Simulation summary

Formula & Space group & Method & Result \\
\hline
S$_4$TaZr & #12 & r2SCAN+rVV10 & average QTAIM atomic volume of Zr 12.2 Å3; average QTAIM atomic volume of Ta 12.3 Å3; average QTAIM atomic volume of S 25.3 Å3 \\
Ca$_2$GaPt$_2$ & #71 & r2SCAN meta-GGA & average QTAIM atomic volume of Ca 13.8 Å3; average QTAIM atomic volume of Pt 29.1 Å3; average QTAIM atomic volume of Ga 19.7 Å3 \\
Cm$_2$Sb & #139 & r2SCAN+rVV10 & Bader basin volume averaged over Cm sites 25.4 Å3; average QTAIM atomic volume of Sb 36.9 Å3 \\
CuHPO4 & R-3 & r2SCAN+U & average QTAIM atomic volume of Cu 10.9 Å3; average QTAIM atomic volume of H 1.7 Å3; average QTAIM atomic volume of P 2.7 Å3; average QTAIM atomic volume of O 14.7 Å3 \\
Ag3ZnAl2 & Pmmn & r2SCAN meta-GGA & average QTAIM atomic volume of Ag 19.1 Å3; average QTAIM atomic volume of Zn 14.7 Å3; average QTAIM atomic volume of Al 12.2 Å3 \\
Cl$_4$IrK & #15 & r2SCAN+rVV10 & average QTAIM atomic volume of K 21.7 Å3; average QTAIM atomic volume of Ir 14.9 Å3; average QTAIM atomic volume of Cl 28.3 Å3 \\
K2CeSb2S6 & C2/m & r2SCAN+rVV10 & average QTAIM atomic volume of K 22.0 Å3; average QTAIM atomic volume of Ce 18.7 Å3; average QTAIM atomic volume of Sb 20.2 Å3; average QTAIM atomic volume of S 32.8 Å3 \\
Br$_4$Cl$_2$ThTl$_2$ & #12 & r2SCAN+rVV10 & average QTAIM atomic volume of Tl 33.4 Å3; average QTAIM atomic volume of Th 20.4 Å3; average QTAIM atomic volume of Br 37.2 Å3; average QTAIM atomic volume of Cl 32.6 Å3 \\
CeILaN$_2$ & #11 & r2SCAN+rVV10 & average QTAIM atomic volume of La 22.0 Å3; average QTAIM atomic volume of Ce 19.8 Å3; average QTAIM atomic volume of N 16.1 Å3; average QTAIM atomic volume of I 48.5 Å3 \\
ScIr2Ga & P4/mmm & r2SCAN meta-GGA & average QTAIM atomic volume of Sc 9.1 Å3; average QTAIM atomic volume of Ir 20.4 Å3; average QTAIM atomic volume of Ga 10.6 Å3 \\
Co$_3$Pt$_{13}$ & #38 & r2SCAN meta-GGA & average QTAIM atomic volume of Co 10.2 Å3; average QTAIM atomic volume of Pt 15.9 Å3 \\
Fr$_8$CmO$_6$ & #2 & r2SCAN+rVV10 & average QTAIM atomic volume of Fr 41.1 Å3; Bader basin volume averaged over Cm sites 16.7 Å3; average QTAIM atomic volume of O 16.9 Å3 \\
LaRbSeTe & #160 & r2SCAN+rVV10 & average QTAIM atomic volume of Rb 29.8 Å3; average QTAIM atomic volume of La 23.3 Å3; average QTAIM atomic volume of Te 51.3 Å3; average QTAIM atomic volume of Se 43.2 Å3 \\
Ga$_3$Nb$_{12}$Zn & #47 & r2SCAN meta-GGA & average QTAIM atomic volume of Nb 17.1 Å3; average QTAIM atomic volume of Zn 16.0 Å3; average QTAIM atomic volume of Ga 17.6 Å3 \\
Bi$_2$Cl$_7$K & #2 & r2SCAN+rVV10 & average QTAIM atomic volume of K 22.1 Å3; average QTAIM atomic volume of Bi 20.5 Å3; average QTAIM atomic volume of Cl 31.3 Å3 \\
MgWO4 & C2/c & r2SCAN meta-GGA & average QTAIM atomic volume of Mg 5.3 Å3; average QTAIM atomic volume of W 8.9 Å3; average QTAIM atomic volume of O 13.5 Å3 \\
HfNiRuSc & #216 & r2SCAN meta-GGA & average QTAIM atomic volume of Sc 10.1 Å3; average QTAIM atomic volume of Hf 14.0 Å3; average QTAIM atomic volume of Ni 17.2 Å3; average QTAIM atomic volume of Ru 23.4 Å3 \\
PRh$_5$Sn & #123 & r2SCAN meta-GGA & average QTAIM atomic volume of Rh 15.4 Å3; average QTAIM atomic volume of Sn 14.2 Å3; average QTAIM atomic volume of P 11.5 Å3 \\
C$_2$O$_6$SrTl & #15 & r2SCAN meta-GGA & average QTAIM atomic volume of Tl 22.1 Å3; average QTAIM atomic volume of Sr 17.0 Å3; average QTAIM atomic volume of C 3.4 Å3; average QTAIM atomic volume of O 15.5 Å3 \\
C$_7$H$_7$ClCuNO & #14 & r2SCAN+rVV10 & average QTAIM atomic volume of N 13.3 Å3; average QTAIM atomic volume of H 6.1 Å3; average QTAIM atomic volume of Cu 13.6 Å3; average QTAIM atomic volume of C 9.9 Å3; average QTAIM atomic volume of O 18.2 Å3; average QTAIM atomic volume of Cl 27.5 Å3 \\
SnBr$_4$·5H$_2$O & #15 & r2SCAN+rVV10 & average QTAIM atomic volume of Sn 13.1 Å3; average QTAIM atomic volume of O 16.8 Å3; average QTAIM atomic volume of H 1.9 Å3; average QTAIM atomic volume of Br 37.8 Å3 \\
K$_2$O$_6$OsTl$_2$ & #12 & r2SCAN meta-GGA & average QTAIM atomic volume of K 19.0 Å3; average QTAIM atomic volume of Tl 29.0 Å3; average QTAIM atomic volume of Os 9.1 Å3; average QTAIM atomic volume of O 15.1 Å3 \\
Rb3Cr2SnBr9 & P-3m1 & r2SCAN+U+rVV10 & average QTAIM atomic volume of Rb 30.6 Å3; average QTAIM atomic volume of Cr 12.0 Å3; average QTAIM atomic volume of Sn 20.8 Å3; average QTAIM atomic volume of Br 37.4 Å3 \\
CCaCuMn & #129 & r2SCAN meta-GGA & average QTAIM atomic volume of Ca 14.0 Å3; average QTAIM atomic volume of Mn 9.6 Å3; average QTAIM atomic volume of Cu 20.1 Å3; average QTAIM atomic volume of C 15.5 Å3 \\
Ti4Mo2Si5 & Ibam & r2SCAN meta-GGA & average QTAIM atomic volume of Ti 10.3 Å3; average QTAIM atomic volume of Mo 16.2 Å3; average QTAIM atomic volume of Si 17.2 Å3 \\
F$_5$Fe$_3$O & #6 & r2SCAN+U & average QTAIM atomic volume of Fe 9.0 Å3; average QTAIM atomic volume of O 14.1 Å3; average QTAIM atomic volume of F 13.0 Å3 \\
Hf4PtAg & P4/mmm & r2SCAN meta-GGA & average QTAIM atomic volume of Hf 17.5 Å3; average QTAIM atomic volume of Pt 24.0 Å3; average QTAIM atomic volume of Ag 23.4 Å3 \\
Rh2Se3 & R-3c & r2SCAN meta-GGA & average QTAIM atomic volume of Rh 15.7 Å3; average QTAIM atomic volume of Se 21.2 Å3 \\
Sr2Ag3GaSn4 & P-4m2 & r2SCAN meta-GGA & average QTAIM atomic volume of Sr 20.8 Å3; average QTAIM atomic volume of Ag 24.8 Å3; average QTAIM atomic volume of Ga 21.9 Å3; average QTAIM atomic volume of Sn 28.9 Å3 \\
GaZnZr & #62 & r2SCAN meta-GGA & average QTAIM atomic volume of Zr 15.7 Å3; average QTAIM atomic volume of Zn 16.3 Å3; average QTAIM atomic volume of Ga 19.1 Å3 \\
ZnMnS2 & P3m1 & r2SCAN meta-GGA & average QTAIM atomic volume of Zn 13.3 Å3; average QTAIM atomic volume of Mn 13.7 Å3; average QTAIM atomic volume of S 27.5 Å3 \\
Ag$_4$P$_2$Sr & #166 & r2SCAN meta-GGA & average QTAIM atomic volume of Sr 18.7 Å3; average QTAIM atomic volume of Ag 18.3 Å3; average QTAIM atomic volume of P 23.6 Å3 \\